DFT results

Crystal; Space group; Functional; Remark; Result
Nb2 O9 Sr4; P6₃/m, No. 176; r2SCAN; -; bulk modulus 94 GPa
Ag1 Cs2 F12 In3(0001); R3̄m, No. 166; r2SCAN+rVV10; the crystal distorts in a learned potential; "semilocal electron affinity 2.97 eV; semilocal ionisation energy 5.46 eV"